First-principles data

| compound | space group | system | method | result |
|---|---|---|---|---|
| paramontroseite VO₂ | - | ε_biax = +2% in the (001) plane | r²SCAN | N(E) within ~0.4 eV of EF 0.451 states/eV per atom; spin polarisation in the vicinity of the Fermi level 99.97 %; maximum local spin moment 0.938 μ_B; elastic strain energy 5.081 meV atom⁻¹; average in-plane stress (tensile positive) 3.969 GPa |
| K₂MgGeCl₆ | R-3, rhombohedral | - | PET-OMat-S (machine-learned potential) | volume 26.9 A^3/atom |
| In3AsS3 | Cm | +1.5% uniaxial strain along [001] | HSE06 | d_max from In to its first coordination shell 2.636 angstrom; average transverse strain -0.282 % |
| ZnAu₃ | Pm-3m, cubic | - | HSEsol | N(E) within ~0.2 eV of EF 0.250 states/eV per atom; Fermi-surface average of vF 12.79 10⁵ m/s; G_VRH 26.98 GPa; polycrystalline Young's modulus (Hill) 76.61 GPa; elastic constant C11 177.8 GPa; elastic constant C12 149.1 GPa |